At the G0W0 with the Bethe-Salpeter equation (from r2SCAN) level, Li3TaSe4 (P-43m) (remark: estimated for the indirect exciton, with the direct one at 3.36 eV) shows a calculated optical energy gap from BSE on top of G0W0 of 3.04 eV.

According to G0W0 with the Bethe-Salpeter equation (from r2SCAN), Cs5Na3Br8 (Pmmm) has a calculated optical energy gap from BSE on top of G0W0 of 5.66 eV, a G0W0-BSE energy of the first direct exciton of 5.68 eV and a calculated exciton binding energy included in the optical gap of 0.72 eV.

According to G0W0 with the Bethe-Salpeter equation (from r2SCAN), Li2BaSnS4 (I-42m) has a calculated optical energy gap from BSE on top of G0W0 of 3.98 eV, a G0W0-BSE energy of the first direct exciton of 3.98 eV and a calculated exciton binding energy included in the optical gap of 0.35 eV. Experiment gives Li2BaSnS4 (I-42m) a band gap of 3.07 eV (tetragonal).

At the G0W0 with the Bethe-Salpeter equation (from r2SCAN) level, K2ZrSiO5 (Pnma, orthorhombic) shows a calculated optical energy gap from BSE on top of G0W0 of 5.15 eV, a G0W0-BSE energy of the first direct exciton of 5.15 eV and a calculated exciton binding energy included in the optical gap of 1.33 eV.

At the G0W0 with the Wannier-Mott model (from r2SCAN) level, wurtzite zinc sulphide (remark: with the Wannier-Mott model standing in for that equation) shows a calculated optical energy gap from BSE on top of G0W0 of 3.69 eV. As measured, it has a band gap of 3.91 eV (2H, 2 K, gap at Gamma).

According to G0W0 with the Bethe-Salpeter equation (from r2SCAN), Lu2B4O8(C2O4) (P-1) has a calculated optical energy gap from BSE on top of G0W0 of 4.10 eV, a G0W0-BSE energy of the first direct exciton of 4.12 eV and a calculated exciton binding energy included in the optical gap of 2.55 eV.

According to G0W0 with the Bethe-Salpeter equation (from r2SCAN), CdSnSBr2 (Cmcm, orthorhombic) has a calculated optical energy gap from BSE on top of G0W0 of 3.22 eV, a G0W0-BSE energy of the first direct exciton of 3.31 eV and a calculated exciton binding energy included in the optical gap of 0.27 eV. When CdSnSBr2 (orthorhombic) is measured, the band gap is 2.72 eV.

According to G0W0 with the Bethe-Salpeter equation (from r2SCAN), scheelite-type rubidium perrhenate has a calculated optical energy gap from BSE on top of G0W0 of 4.45 eV, a G0W0-BSE energy of the first direct exciton of 4.45 eV and a calculated exciton binding energy included in the optical gap of 2.98 eV.